Calculated properties

compound	space group	functional	ΔH<sub>f</sub> [eV/atom]
NiMn<sub>2</sub>GeO<sub>6</sub>	R3, no. 146	r2SCAN+rVV10	-1.87
Cs<sub>2</sub>CrCl<sub>4</sub>	Cmce, no. 64	PBE	-1.63
Sr4SiI4	P21/m	r2SCAN+rVV10	-1.45
TaV3B4	Pmm2	PBE	-0.82